tetragonal AgGa2AsSe2(100) slab (I-4m2), 6.0 Å thick film / WC (remark: doubtful) / work function 4.65 eV